Q: What does HSEsol give for Ga7Al8PbSb16 [P1]?
A: The ρ_calc is 5.10 g/cm³ and the E_hull (compound itself excluded from the hull) is 36 meV atom⁻¹.

Task: estimate the r2SCAN+rVV10 result for HfSe2Br2 [C2/m].
Answer: ρ_calc 6.09 g/cm³, E_hull (compound itself excluded from the hull) 16 meV atom⁻¹ and cohesive energy E_c 4.25 eV atom⁻¹

Q: What does r²SCAN give for Ni3AlO6 [P-3m1]?
A: The ρ_calc is 5.07 g/cm³, the cohesive energy E_c is 5.04 eV atom⁻¹ and the N(E_F) is 0.22 per eV per atom.

Q: What does r²SCAN give for Ba4Cu [Cmce] (no spin)?
A: The ρ_calc is 3.68 g/cm³, the cohesive energy E_c is 2.37 eV atom⁻¹ and the N(E_F) is 1.36 per eV per atom.

Q: What does r²SCAN give for ThGa2 [I41/amd]?
A: The ρ_calc is 9.27 g/cm³, the E_hull (compound itself excluded from the hull) is -102 meV atom⁻¹, the cohesive energy E_c is 4.61 eV atom⁻¹ and the N(E_F) is 0.13 per eV per atom.

Task: estimate the r²SCAN result for Cu2ZnSnSe2S2 [C2].
Answer: ρ_calc 5.18 g/cm³, E_hull (compound itself excluded from the hull) 18 meV atom⁻¹ and cohesive energy E_c 3.45 eV atom⁻¹

Task: estimate the r²SCAN result for ordered Mg0.5Cd0.5Ag [Fm-3m].
Answer: ρ_calc 8.00 g/cm³, E_hull (compound itself excluded from the hull) -9 meV atom⁻¹, cohesive energy E_c 2.28 eV atom⁻¹ and N(E_F) 0.26 per eV per atom

Task: estimate the r2SCAN+rVV10 result for In7RhAs8S32 [I-4].
Answer: ρ_calc 3.50 g/cm³, E_hull (compound itself excluded from the hull) 129 meV atom⁻¹ and cohesive energy E_c 3.33 eV atom⁻¹

Q: What does r2SCAN+U give for gadolinium nickelate [Pnma]?
A: The ρ_calc is 8.08 g/cm³ and the E_hull (compound itself excluded from the hull) is -23 meV atom⁻¹.

Q: What does r2SCAN+rVV10 give for YAg3P2S8 [C2/c]?
A: The ρ_calc is 3.99 g/cm³, the E_hull (compound itself excluded from the hull) is -2 meV atom⁻¹ and the cohesive energy E_c is 3.93 eV atom⁻¹.

Q: What does r2SCAN+U give for CsNiAsO4 [R-3]?
A: The ρ_calc is 4.75 g/cm³ and the E_hull (compound itself excluded from the hull) is -29 meV atom⁻¹.

Q: What does r2SCAN+rVV10 give for ReCd7In16Ge8As32 [I-42m]?
A: The ρ_calc is 5.68 g/cm³, the E_hull (compound itself excluded from the hull) is 55 meV atom⁻¹, the cohesive energy E_c is 3.16 eV atom⁻¹ and the N(E_F) is 0.11 per eV per atom.

Task: estimate the r2SCAN+rVV10 result for Pb3GeTe4 [P4/mmm].
Answer: ρ_calc 7.72 g/cm³, E_hull (compound itself excluded from the hull) 54 meV atom⁻¹ and cohesive energy E_c 3.25 eV atom⁻¹

When HfO2 (phase not stated) is measured, the density is 10.108 g/cm³ (X-ray diffraction) and the cohesive energy is 7.815 eV per atom (heats of formation).
Q: What does r²SCAN give for cotunnite HfO2 [Pnma]?
A: The ρ_calc is 11.76 g/cm³, the E_hull (compound itself excluded from the hull) is 116 meV atom⁻¹ and the cohesive energy E_c is 7.70 eV atom⁻¹.

Task: estimate the r2SCAN+rVV10 result for ZrNbB2 [Amm2].
Answer: ρ_calc 6.89 g/cm³, E_hull (compound itself excluded from the hull) 47 meV atom⁻¹, cohesive energy E_c 7.14 eV atom⁻¹ and N(E_F) 0.34 per eV per atom

Task: estimate the r²SCAN result for Mg2NbN3 [C2/c].
Answer: ρ_calc 4.88 g/cm³, E_hull (compound itself excluded from the hull) 17 meV atom⁻¹ and cohesive energy E_c 5.26 eV atom⁻¹